Calculated properties

compound; space group; theory; remark; result
N3Sc2Ti; I4/mmm; r²SCAN; -; "density 4.67 g/cm³; energy above the lowest-energy combination of other phases 22 meV/atom; energy of cohesion 6.60 eV per atom; D(EF) 0.23 per eV per atom"
F9Ge3Rb2Tl; P3c1; r²SCAN; -; heat of formation -2.45 eV per atom
half-Heusler TiRhSb; F-43m; HSE06; -; computed band gap Eg 1.48 eV
F4SrTl2; I4/mmm; HSE06; -; "computed direct gap Eg^dir 5.12 eV; density 6.14 g/cm³; energy above the lowest-energy combination of other phases 1 meV/atom"
CsP2PtTl; Cmcm; r²SCAN+rVV10; -; "minimum optical phonon frequency at q = 0 -17 cm^-1; highest optical phonon frequency for q → 0 including the nonanalytic term 503 cm^-1"
AlMo2O8Tl; P-3m1; r²SCAN; -; "density 4.63 g/cm³; energy above the lowest-energy combination of other phases -13 meV/atom; energy of cohesion 5.56 eV per atom"
TiTc2Si; Fm-3m; anisotropic Eliashberg theory in r²SCAN; -; anisotropic Eliashberg Tc (r2SCAN) 5.6 K
demicheleite-(Cl) (BiClS); Pnma; r²SCAN+rVV10; -; energy above the lowest-energy combination of other phases 28 meV/atom
Ca2GeO6Ti; P21/c; r²SCAN; without LO-TO splitting; highest optical phonon frequency at Γ 824 cm^-1
B3LiN6Sr4; Im-3m; r²SCAN+rVV10; -; "mh* along the heaviest direction 0.89 m0; energy separation to the next band at the valence band maximum 0.00 eV; smallest splitting between the lowest and next conduction bands near the conduction band minimum 0.84 eV; minimum energy spacing between the highest and second-highest valence bands near the band edge 0.00 eV; energy separation between the CBM and the opposite-spin conduction band edge 0.00 eV; depth of the highest opposite-spin valence state below the valence band maximum 0.00 eV"
CuSi2Sr2Zn; P-6m2; GGA-PBEsol; -; total magnetic moment per atom 0.00 μB per atom
Fe3LaO6; C2/m; r²SCAN+U; -; total magnetic moment per atom 0.00 μB per atom
Mg2GaTaO6; R3; r²SCAN, averaged at 300 K; -; average effective mass of holes 2.46 m0
Cu2MgSiSe4; Pmn21; r²SCAN; -; "proportion of κL due to wave-like phonon tunnelling at 300 K (Boltzmann equation, r2SCAN) 4 %; κL,max/κL,min at 300 K (r2SCAN, BTE) 1.22; worst-direction phonon thermal conductivity kph at 300 K (Boltzmann transport, r2SCAN) 3.08 W m-1 K-1; mean phonon Γ/ω at 300 K (r2SCAN BTE) 2.3 %; phonon thermal conductivity κph in the direction where it is highest, from the Boltzmann equation with r2SCAN at 300 K 3.76 W m-1 K-1; MFP below which phonons contribute 50% of κ_lat at 300 K (r²SCAN, BTE) 130.0 nm"
GeInO6Sb; P312; r²SCAN; -; mean atomic volume 11.3 Å³/atom
Cs2PdP2; Cmcm; r²SCAN+rVV10; -; total magnetic moment per atom 0.00 μB per atom